At the r2SCAN on r2SCAN+rVV10 geometries level, a surface Al atom (bonded to 6 O; 3.1 Å below the surface's top heavy atom; one of 10 alike) of hydroxylated α-Al2O3(1-102), with 4.1 terminal OH and 4.1 bridging OH per nm² shows a Bader charge of Al (ground state) of 2.51 e, a Bader charge of Al (with the core hole, counting its charge) of 2.95 e and a range of the initial-state Al 2p3/2 shifts over the like atoms (highest less lowest) of 0.27 eV.